CdP2 (space group I4122) (+1.5% shear strain between [110] and [001]) was studied in GLLB-SC, where its hole effective mass m_h* harmonically averaged over directions equals 0.543 mₑ. wurtzite ZnSe (space group P63mc) (-1.5% biaxial strain in the (0001) plane) was studied in PBEsol, where its hole effective mass m_h* harmonically averaged over directions equals 0.259 mₑ, its E(ε) − E(0) equals 4.577 meV per atom and its mean in-plane stress σ_∥ (positive = tensile) equals -2.073 GPa. In the lab, unstrained ZnSe (zincblende, F-43m) shows a hole mass of 0.6 m_e (300 K).